Computed values

| formula | space group | theory | result | experimental value |
|---|---|---|---|---|
| SnHgTl₂S₄ | I-42m, #121 | r2SCAN+rVV10 shifted to the HSE06 gap | ordinary refractive index at 589 nm 3.11; index of refraction along c at a wavelength of 589 nm 3.24 | - |
| Mg3AsN | R-3c | r2SCAN shifted to the HSE06 gap | ordinary refractive index at 589 nm 3.24; index of refraction along c at a wavelength of 589 nm 3.25 | - |
| MgBaGe | P6₃/mmc, #194 | r2SCAN shifted to the HSE06 gap + spin-orbit coupling | ordinary refractive index at 589 nm 3.37; index of refraction along c at a wavelength of 589 nm 3.03 | - |
| CuIBr3 | P-1 | r2SCAN+rVV10 shifted to the HSE06 gap | n(589 nm) at 28° from the a axis 2.91; n(589 nm) at 41° from the b axis 1.39; refractive index at 589 nm nearly normal to the ab plane 1.86 | - |
| ZnGaAlTe4 | I-4 | r2SCAN shifted to the HSE06 gap + spin-orbit coupling | ordinary refractive index at 589 nm 3.24; index of refraction along c at a wavelength of 589 nm 3.32 | - |
| Y₂CaSe₄ | P2/m, #10 | r2SCAN+rVV10 shifted to the HSE06 gap | refractive index at 589 nm at 30° to the c axis 2.53; real part of the refractive index for E ∥ b at 589 nm 2.64; n(589 nm) at 12° from the a axis 2.69 | - |
| YMnCl6 | C2 | r2SCAN+U+rVV10 shifted to the HSE06 gap | refractive index at 589 nm at 45° to the c axis 1.87; real part of the refractive index for E ∥ b at 589 nm 1.91; n(589 nm) at 27° from the a axis 2.18 | - |
| Sr₃H₅Cl | Cmcm, #63 | r2SCAN shifted to the HSE06 gap | refractive index at 589 nm for light polarized along a 1.92; real part of the refractive index for E ∥ b at 589 nm 1.92; index of refraction along c at a wavelength of 589 nm 1.93 | - |
| InCrF4 | C2/m | r2SCAN+U+rVV10 shifted to the HSE06 gap | n(589 nm) at 47° from the a axis 1.82; refractive index at 589 nm at 37° to the c axis 1.88; real part of the refractive index for E ∥ b at 589 nm 2.20 | - |
| TiCoCs₂S₄ | Fddd, #70 | r2SCAN+rVV10 shifted to the HSE06 gap | refractive index at 589 nm for light polarized along a 2.33; real part of the refractive index for E ∥ b at 589 nm 2.01; index of refraction along c at a wavelength of 589 nm 1.99 | - |
| MoScSr₂O₆ | P-1, #2 | r2SCAN+U shifted to the HSE06 gap | n(589 nm) at 59° from the a axis 2.28; n(589 nm) at 31° from the a axis 2.31; n(589 nm) at 23° from the b axis 2.35 | - |
| YBaSe₂F | P4/mmm, #123 | r2SCAN+rVV10 shifted to the HSE06 gap | ordinary refractive index at 589 nm 2.49; index of refraction along c at a wavelength of 589 nm 2.14 | - |
| RuMgCl₆ | P-31m, #162 | r2SCAN+rVV10 shifted to the HSE06 gap | ordinary refractive index at 589 nm 2.00; index of refraction along c at a wavelength of 589 nm 2.25 | - |
| NaInBr3 | R3 | r2SCAN+rVV10 shifted to the HSE06 gap | ordinary refractive index at 589 nm 2.13; index of refraction along c at a wavelength of 589 nm 2.14 | - |
| RbO3 | P21/c | r2SCAN shifted to the HSE06 gap | n(589 nm) at 5° from the a axis 1.47; real part of the refractive index for E ∥ b at 589 nm 1.57; refractive index at 589 nm nearly normal to the ab plane 1.80 | - |
| C₇H₆BrNO | P2₁2₁2₁, #19 | r2SCAN+rVV10 shifted to the HSE06 gap | refractive index at 589 nm for light polarized along a 1.80; real part of the refractive index for E ∥ b at 589 nm 2.10; index of refraction along c at a wavelength of 589 nm 1.96 | - |
| Sb₂S₃ | C2/m, #12 | r2SCAN+rVV10 shifted to the HSE06 gap | index of refraction at 589 nm approximately perpendicular to the bc-plane 3.25; refractive index at 589 nm at 3° to the c axis 3.74; real part of the refractive index for E ∥ b at 589 nm 3.81 | Sb2S3 (amorphous): refractive index 3.148 (at 633 nm, ellipsometry) |
| SnBeAsP | Cc, #9 | r2SCAN shifted to the HSE06 gap | refractive index at 589 nm at 12° to the c axis 3.55; real part of the refractive index for E ∥ b at 589 nm 3.84; n(589 nm) at 23° from the a axis 3.88 | - |
| Cs4CuAuP2 | C2/m | r2SCAN+rVV10 shifted to the HSE06 gap | real part of the refractive index for E ∥ b at 589 nm 2.56; refractive index at 589 nm for light polarized along a 2.95; index of refraction along c at a wavelength of 589 nm 3.60 | - |
| FrCuThS3 | Cmcm | r2SCAN+rVV10 shifted to the HSE06 gap | refractive index at 589 nm for light polarized along a 2.48; real part of the refractive index for E ∥ b at 589 nm 2.25; index of refraction along c at a wavelength of 589 nm 2.50 | - |
| LiAsBr₄ | C2/c, #15 | r2SCAN+rVV10 shifted to the HSE06 gap | real part of the refractive index for E ∥ b at 589 nm 2.34; refractive index at 589 nm for light polarized along a 2.40; index of refraction at 589 nm for light polarized perpendicular to the ab-plane 2.57 | - |
| HgCdS2 | P21/m | r2SCAN+rVV10 shifted to the HSE06 gap | refractive index at 589 nm at 31° to the c axis 2.57; real part of the refractive index for E ∥ b at 589 nm 2.96; n(589 nm) at 35° from the a axis 3.19 | - |
| ThIn₂BaTe₄ | P2/m, #10 | r2SCAN+rVV10 shifted to the HSE06 gap | n(589 nm) at 48° from the a axis 3.69; refractive index at 589 nm at 29° to the c axis 3.86; real part of the refractive index for E ∥ b at 589 nm 3.84 | - |
| TcBa₂NaN₄ | Pmmn, #59 | r2SCAN shifted to the HSE06 gap | refractive index at 589 nm for light polarized along a 2.46; real part of the refractive index for E ∥ b at 589 nm 2.59; index of refraction along c at a wavelength of 589 nm 2.48 | - |